| crystal | space group | system | method | remark | result | measured |
|---|---|---|---|---|---|---|
| 33R-carborundum | - | +0.8% uniaxial deformation along [0001] | DFT (PBEsol) | - | hole effective mass (harmonic mean over directions) 0.716 mₑ; E(ε) − E(0) 1.083 meV per atom; uniaxial stress (tension positive) 4.211 GPa | unstrained SiC (6H, P63mc): hole mass = 1 m_e |
| GaAlS3 | Cc | - | DFT (PBEsol) | doubtful | hole effective mass (harmonic mean over directions) 0.895 mₑ | - |
| rhombohedral Sn$_{2}$BiTaO$_{6}$ | R$\bar{3}$ | - | r2SCAN meta-GGA | - | hole effective mass (harmonic mean over directions) 0.582 mₑ | - |
| monoclinic YScTa$_{2}$O$_{8}$ | P2 | -0.8% uniaxial deformation along [010] | DFT (PBE) | doubtful | hole effective mass (harmonic mean over directions) 2.463 mₑ | - |
| rhombohedral MgCdS$_{2}$ | R$\bar{3}$m | -2.4% uniaxial deformation along [11$\bar{2}$0] | PBE+SOC | - | hole effective mass (harmonic mean over directions) 0.722 mₑ | - |
| K4SnS4 | P-43m | - | WC | doubtful | hole effective mass (harmonic mean over directions) 5.878 mₑ | - |
| SnS | - | sheet | DFT (PBEsol) | - | hole effective mass (harmonic mean over directions) 0.158 mₑ | - |
| Zn6SeSTe4 | C222 | - | r2SCAN meta-GGA | - | hole effective mass (harmonic mean over directions) 0.252 mₑ | - |
| trigonal Pb$_{2}$SSe | P$\bar{3}$m1 | - | DFT (PBEsol) | - | hole effective mass (harmonic mean over directions) 0.255 mₑ | - |
| orthorhombic potassium metazirconate (K$_{2}$ZrO$_{3}$) | Pnma | +6.75% shear, axes [001] and [010] | r2SCAN meta-GGA | - | hole effective mass (harmonic mean over directions) 2.454 mₑ; E(ε) − E(0) 5.029 meV per atom; shear stress τ 1.335 GPa | - |
| Ag3SCl | R3 | - | r2SCAN meta-GGA | - | hole effective mass (harmonic mean over directions) 2.121 mₑ | - |
| orthorhombic BaPbZr$_{2}$O$_{6}$ | Amm2 | - | DFT (PBE) | doubtful | hole effective mass (harmonic mean over directions) 1.684 mₑ | - |
| monoclinic La$_{3}$Se$_{4}$Br | C2/m | - | DFT (PBEsol) | doubtful | hole effective mass (harmonic mean over directions) 1.116 mₑ | - |
| monoclinic SnSi$_{3}$O$_{8}$ | C2 | - | DFT (PBE) | - | hole effective mass (harmonic mean over directions) 3.766 mₑ | - |
| GaIn3N4 | P-43m | - | r2SCAN meta-GGA | doubtful: the gap is so narrow that the bands may be inverted | hole effective mass (harmonic mean over directions) 0.096 mₑ | - |
| CdF2 | P3121 | - | DFT (PBE) | - | hole effective mass (harmonic mean over directions) 1.765 mₑ | - |
| Hf2N2O | C2/c | - | r2SCAN meta-GGA | doubtful | hole effective mass (harmonic mean over directions) 0.749 mₑ | - |
| orthorhombic lead zirconate titanate 50/50 (Pb$_{2}$ZrTiO$_{6}$) | Amm2 | +2% axial strain along [100] at fixed cross-section | DFT-LDA | - | hole effective mass (harmonic mean over directions) 0.536 mₑ; E(ε) − E(0) 3.730 meV per atom; uniaxial stress (tension positive) 4.716 GPa | - |
| germanium(II) selenide (GeSe) | - | atomically thin sheet, +3.2% equibiaxial in-plane strain | DFT-LDA | - | hole effective mass (harmonic mean over directions) 0.225 mₑ; E(ε) − E(0) 16.61 meV per atom; mean in-plane stress (σ$_{xx}$ + σ$_{yy}$)/2 (negative in compression) 1.980 N/m | - |
| monoclinic Ga$_{2}$AsP | Cm | +2% uniaxial deformation along [001] | rSCAN | - | hole effective mass (harmonic mean over directions) 0.206 mₑ | - |
| KLaZr2O6 | I-42m | +2.4% biaxial strain in the (001) plane, other dimensions held | DFT (PBEsol) | - | hole effective mass (harmonic mean over directions) 1.348 mₑ; mean in-plane stress σ$_{∥}$ (positive = tensile) 7.737 GPa | - |
| andalusite (Al$_{2}$SiO$_{5}$) | - | +4.5% uniaxial deformation along [001] | DFT (PBEsol) | doubtful | hole effective mass (harmonic mean over directions) 3.140 mₑ | - |
| Hf2SnSiO8 | I-4m2 | -2.4% uniaxial strain along [110] | DFT (PBE) | doubtful | hole effective mass (harmonic mean over directions) 3.594 mₑ | - |
| trigonal CdZnS$_{2}$ | P3m1 | (0001) biaxial strain, ε = +3% | PBE+U | - | hole effective mass (harmonic mean over directions) 0.433 mₑ | - |